crystal, space group, case, functional, remark, result
orthorhombic NaTiHg, "Pmmn, #59", -, r2SCAN, -, calculated density 6.70 g/cm³; decomposition energy ΔEd (compound minus competing phases) 57 meV per atom; atomization energy per atom 2.21 eV/atom; density of states at the Fermi energy 0.64 per eV per atom
monoclinic GaSiBO5, "P21/c, #14", -, r2SCAN+rVV10, -, calculated density 3.42 g/cm³; decomposition energy ΔEd (compound minus competing phases) 67 meV per atom; atomization energy per atom 6.13 eV/atom
monoclinic MnFeF5, "C2/c, #15", -, HSE06, -, calculated direct gap Eg^dir 2.89 eV; calculated density 3.67 g/cm³; decomposition energy ΔEd (compound minus competing phases) 19 meV per atom
orthorhombic NbMnAs, "Pnma, #62", (112) surface, r2SCAN, -, surface formation energy 1.41 J/m²
trigonal TiPd3Zn2, "P-3m1, #164", -, r2SCAN, -, cell volume per atom 14.5 Å3/atom
rhombohedral BaMn2Cr2F12, "R3m, #160", -, HSE06, -, calculated bandgap 3.76 eV
monoclinic Fe2P3O10Cl, "C2, #5", -, r2SCAN, -, bulk elastic modulus 22 GPa
tetragonal Ti4MnGaAl2, "P4/mmm, #123", "double counting: fixed, bands: r2scan, kelvin: 600", "r2SCAN+DMFT at 600 K with a fixed double counting, paramagnetic", -, band gap of the paramagnetic state from DMFT 0.0 eV; largest PM-state long-lived site magnetic moment along one axis calculated with DMFT 1.19 Bohr magnetons; largest instantaneous local magnetic moment along one axis from DMFT 2.23 Bohr magnetons
monoclinic lanthanum nickel manganite, "Cc, #9", -, r2SCAN+U, -, calculated density 6.75 g/cm³; decomposition energy ΔEd (compound minus competing phases) 59 meV per atom
orthorhombic AlSi2C2N, "Cmc21, #36", -, r2SCAN+rVV10, -, shear modulus μ 172 GPa; Young's modulus 411 GPa
orthorhombic LiTaNb2N4, "Pbcn, #60", -, r2SCAN, -, cell volume per atom 10.1 Å3/atom
orthorhombic Mn2MoO6, "Aea2, #41", -, r2SCAN+U, -, largest atom-resolved magnetic moment 3.32 Bohr magnetons; magnetization 0.00 T; E(lowest non-FM order) − E(FM) -13 meV per magnetic atom
tetragonal Au5Ge3F, "P4/nmm, #129", -, r2SCAN, -, calculated density 11.60 g/cm³; decomposition energy ΔEd (compound minus competing phases) 176 meV per atom; atomization energy per atom 3.48 eV/atom; density of states at the Fermi energy 0.37 per eV per atom
monoclinic Ga(HF2)F2, "P21/c, #14", -, r2SCAN+rVV10, -, net magnetization 0.00 μB/atom
triclinic Rb4NaGeO3(NH)(NH2), "P-1, #2", -, r2SCAN, -, calculated density 3.55 g/cm³; decomposition energy ΔEd (compound minus competing phases) 12 meV per atom; atomization energy per atom 3.41 eV/atom
tetragonal Zn8Se7S, "P-42m, #111", -, HSE06, -, calculated bandgap 2.42 eV
hexagonal BaY2WTe6, "P63/m, #176", -, r2SCAN, -, net magnetization 0.00 μB/atom
orthorhombic BiAuSc2O6, "Ibca, #73", -, r2SCAN+rVV10, -, cell volume per atom 13.4 Å3/atom
CaMnZnP2, P21/m, -, r2SCAN, -, net magnetization 0.00 μB/atom
monoclinic Sr3Al5P, "P21/m, #11", -, r2SCAN, -, net magnetization 0.00 μB/atom
Fe2GaGe, P4/mmm, -, r2SCAN, -, calculated density 7.94 g/cm³; decomposition energy ΔEd (compound minus competing phases) 202 meV per atom; atomization energy per atom 3.90 eV/atom; density of states at the Fermi energy 0.55 per eV per atom
L12 Fe3Ga, -, (100) surface, r2SCAN, -, surface formation energy 2.22 J/m²
orthorhombic TiRu3B2, "Pmm2, #25", -, r2SCAN, -, calculated density 9.19 g/cm³; decomposition energy ΔEd (compound minus competing phases) 106 meV per atom; atomization energy per atom 6.44 eV/atom; density of states at the Fermi energy 0.51 per eV per atom
Cu2VO5, P-1, -, HSE06, -, largest atom-resolved magnetic moment 1.07 Bohr magnetons; magnetization 0.00 T; E(lowest non-FM order) − E(FM) -18 meV per magnetic atom
YVI5, C2/m, -, r2SCAN+U+rVV10, the magnetic order is undecided, net magnetization 0.43 μB/atom
tetragonal La2CoN2, "I4/mmm, #139", "double counting: fixed, bands: pbesol, kelvin: 600", PBEsol+DMFT at 600 K with a fixed double counting, -, relative DMFT spectral weight of the magnetic ions at the poorer gap edge (taken as 0 for no gap or a gap set by a wide band) 0.00 %
monoclinic ZrRuP2, "C2/m, #12", -, r2SCAN+rVV10, -, calculated density 6.44 g/cm³; decomposition energy ΔEd (compound minus competing phases) 184 meV per atom; atomization energy per atom 5.88 eV/atom; density of states at the Fermi energy 0.52 per eV per atom
rhombohedral tin telluride, "R-3m, #166", start: HSE06, G₀W₀@HSE06 with spin-orbit coupling, -, "G0W0 class margin 0.00 eV; E_inv (G0W0, negative for inverted bands) 0.00 eV; lasting inversion energy E_inv at the G_0W_0 level 0.00 eV"
tetragonal MnInAl2, "P4/nmm, #129", -, r2SCAN, -, formation enthalpy -0.17 eV/atom
orthorhombic iron(II) molybdate, "Cmmm, #65", -, r2SCAN+U, -, cell volume per atom 10.8 Å3/atom
monoclinic lanthanum metaborate, "C2/c, #15", -, r2SCAN+rVV10, -, calculated direct gap Eg^dir 5.55 eV
orthorhombic MnCo2As, "Cmcm, #63", -, r2SCAN, -, largest atom-resolved magnetic moment 3.81 Bohr magnetons; magnetization 0.00 T; magnitude of the spin polarisation P at the Fermi energy 0.00 %; E(lowest non-FM order) − E(FM) -23 meV per magnetic atom